An O atom (neighbours Ga at 1.85 Å (which has 4 O), In at 2.05 Å (5 O), Zn at 2.09 Å (5 O); 2.68 Å from the defect) at an O vacancy (charge +2; the missing O was bonded to 1 In, 1 Ga and 1 Zn; nearest metals Ga at 2.3 Å, In at 2.5 Å, Zn at 2.7 Å, Ga at 2.7 Å and Ga at 3.2 Å) in amorphous-phase InGaZnO₄ was studied in r2SCAN ΔSCF (remark: not checked against measurements; a learned potential made the glass; without the cell's charged background, about 0.2 eV higher per unit of positive charge), where its O 1s BE shift vs. mean O BE of the defect-free film equals 0.18 eV.